| formula | space group | case | theory | remark | result |
|---|---|---|---|---|---|
| HfZr4CN4 | I4mm | Pb_{Zr} defect (site 3 of 4), 1 in 20 | OFR2 | doubtful: it includes the strain energy of another functional's geometry | substitution energy 6.81 eV |
| Pb2Sn2HgS5 | Cm | - | DFT-PBEsol | without LO-TO splitting | top optical phonon 310 cm-1 |
| ordered CdSe0.625Te0.375 | P3m1 | V_{Cd}^{0} defect (site 2 of 8), 48-atom cell, from the pure elements | DFT-r2SCAN | - | defect formation energy 2.57 eV |
| Au4Al3(110) | I4/mmm | 4.9 Å film | DFT-HSE06 | - | work function 4.72 eV |
| C15 TaCo2 | Fd-3m | Rh_{Co} defect, 1 in 16 | DFT-HSE06 | doubtful: the cell isn't fully relaxed | substitution energy -1.56 eV |
| Li2PbF6 | R3 | V_{F}^{0} defect (site 1 of 2), 36-atom cell, from the pure elements | DFT-HSE06 | - | defect formation energy 3.07 eV |
| GeSi2(001) | Pmna | 11.0 Å film, hydrogen-capped | DFT-PBEsol | - | ionization energy 4.64 eV |
| Y3AlO6 | Cmc21 | Co_{Al} defect, 1 in 4 | DFT-r2SCAN | doubtful | calculated widest gap near the Fermi level 1.696 eV |
| Ti4NbGa3(100) | I4/mcm | 10.1 Å film | SevenNet-l3i5 (machine-learned potential) | - | surface energy 1.87 J/m2 |
| Sc8ZrN6 | R-3 | - | DFT-HSE06 | - | density of states within about 0.4 eV of the Fermi level 0.275 states/eV per atom |
| MgTa2O6 | P42/mnm | Sn substituting for Ta, 1 in 8 | PET-OMat-S (machine-learned potential) | - | substitution energy 6.08 eV |
| KLi2AsBr6(11-20) | R-3 | 6.7 Å film | DFT-r2SCAN | - | calculated smallest direct gap 3.146 eV |
| ordered Ag2CuAl3.5In0.5 | Cm | middle pair | SOGGA11 | doubtful: it includes the strain energy of another functional's geometry | interaction energy of the pair (negative for attraction) 0.030 eV |
| Y4PdGa12 | Im-3m | N_{i}^{0} defect, 34-atom cell | DFT-r2SCAN | - | density of states within about 0.4 eV of the Fermi level 0.256 states/eV per atom |
| Co4NiSi5 | P4/m | - | DFT-r2SCAN | doubtful: the cell may not be fully relaxed | density of states within about 0.4 eV of the Fermi level 0.465 states/eV per atom; spin polarisation near the Fermi level -23.51 %; largest spin moment on one atom 0.479 μB |
| Sc2Pt11AuIn2 | I4/mmm | - | vdW-DF2 | - | energy of formation -0.65 eV/atom |